[DD-r²SCANH] B3N2As [I-4m2]: theoretical lowest direct band-gap energy E_dir = 2.097 eV
[DFT (LDA)] Pb2HfGeO8 [Imm2]: theoretical lowest direct band-gap energy E_dir = 0.247 eV